DFT (PBE) run on rhombohedral lithium metathioborate (No. 160), P = 2 GPa finished: directional harmonic mean hole mass ⟨1/m_h*⟩⁻¹ = 0.798 m_e
DFT-LDA run on Hf3TiO8 (Amm2) (remark: doubtful) finished: directional harmonic mean hole mass ⟨1/m_h*⟩⁻¹ = 1.441 m_e
DFT (PBEsol) run on tetragonal GaAl2Sb3 (No. 119), ε_[001] = +0.5%, uniaxial finished: directional harmonic mean hole mass ⟨1/m_h*⟩⁻¹ = 0.121 m_e, strain energy = 0.123 meV atom⁻¹, σ (uniaxial, tension positive) = 0.275 GPa
DFT (PBEsol) run on tetragonal MgZn3O4 (No. 121) finished: directional harmonic mean hole mass ⟨1/m_h*⟩⁻¹ = 0.611 m_e
DFT (r2SCAN) run on tetragonal HfZr3O8 (No. 121), biaxially strained by +1.5% in the (110) plane, cell otherwise fixed (remark: doubtful) finished: directional harmonic mean hole mass ⟨1/m_h*⟩⁻¹ = 1.300 m_e
rSCAN run on trigonal gadolinium scandate (No. 156) finished: directional harmonic mean hole mass ⟨1/m_h*⟩⁻¹ = 0.982 m_e, maximum local spin moment = 6.747 μB
DFT (PBE) run on SnScSbTe4, two-dimensional crystal finished: directional harmonic mean hole mass ⟨1/m_h*⟩⁻¹ = 0.206 m_e
DFT (r2SCAN) run on HgZn7SeTe7 (Pm), +2% uniaxial strain along [001], other dimensions held finished: directional harmonic mean hole mass ⟨1/m_h*⟩⁻¹ = 0.261 m_e, strain energy = 3.390 meV atom⁻¹, σ (uniaxial, tension positive) = 1.927 GPa
r2SCAN+rVV10 run on CsFeS2 (Immm), +0.5% uniaxial strain along [010] finished: directional harmonic mean hole mass ⟨1/m_h*⟩⁻¹ = 1.357 m_e, maximum local spin moment = 3.267 μB
DFT (PBE) run on rhombohedral Mg2TiGeO6 (No. 146), biaxially strained by -1% in the (0001) plane (remark: doubtful: the differences between the cells may be largely numerical noise or rounding) finished: directional harmonic mean hole mass ⟨1/m_h*⟩⁻¹ = 1.440 m_e
DFT (r2SCAN) run on PbFCl-type BaFI (remark: doubtful) finished: directional harmonic mean hole mass ⟨1/m_h*⟩⁻¹ = 0.967 m_e
DFT-LDA run on orthorhombic SbNbO4 (No. 65) (remark: doubtful) finished: directional harmonic mean hole mass ⟨1/m_h*⟩⁻¹ = 0.984 m_e
DFT (PBEsol) run on monoclinic HfSnS4 (No. 7) finished: directional harmonic mean hole mass ⟨1/m_h*⟩⁻¹ = 0.550 m_e
rVV10 run on Sn2Ge2SSe3 (Pm), +0.75% shear strain between [001] and [100] finished: directional harmonic mean hole mass ⟨1/m_h*⟩⁻¹ = 0.706 m_e, strain energy = 0.064 meV atom⁻¹, shear stress = 0.103 GPa
r2SCAN+rVV10 run on Ag2GeS3 (Cc) finished: directional harmonic mean hole mass ⟨1/m_h*⟩⁻¹ = 0.376 m_e
PBE+D3(BJ) run on monoclinic WMo2S4Se2 (No. 8), ε_[010] = -1.5%, uniaxial finished: directional harmonic mean hole mass ⟨1/m_h*⟩⁻¹ = 0.787 m_e, strain energy = 2.838 meV atom⁻¹, σ (uniaxial, tension positive) = -3.287 GPa
DFT (r2SCAN) run on tetragonal PZO (No. 99), biaxially strained by +1.2% in the (100) plane (remark: doubtful) finished: directional harmonic mean hole mass ⟨1/m_h*⟩⁻¹ = 0.607 m_e
rSCAN run on γ-P3N5 (Imm2), -1.2% biaxial strain in the (001) plane finished: directional harmonic mean hole mass ⟨1/m_h*⟩⁻¹ = 1.016 m_e, strain energy = 5.507 meV atom⁻¹, mean in-plane normal stress in the tension-positive convention = -7.595 GPa
DFT (PBEsol) run on rhombohedral Li2TaAsO6 (No. 146) finished: directional harmonic mean hole mass ⟨1/m_h*⟩⁻¹ = 2.165 m_e
DFT-LDA run on trigonal Li2ScAlO4 (No. 164) finished: directional harmonic mean hole mass ⟨1/m_h*⟩⁻¹ = 1.056 m_e
RPBE run on orthorhombic HfZr2SiO8 (No. 47) finished: directional harmonic mean hole mass ⟨1/m_h*⟩⁻¹ = 2.643 m_e
AM05 run on rhombohedral Sn4S7Se (No. 160) (remark: doubtful) finished: directional harmonic mean hole mass ⟨1/m_h*⟩⁻¹ = 0.990 m_e
DFT (PBEsol) run on hexagonal GeSiO4 (No. 187), P = 4 GPa (remark: doubtful) finished: directional harmonic mean hole mass ⟨1/m_h*⟩⁻¹ = 1.785 m_e
DFT-LDA run on trigonal WMoSe3Te (No. 156), biaxially strained by -3.6% in the (0001) plane finished: directional harmonic mean hole mass ⟨1/m_h*⟩⁻¹ = 3.354 m_e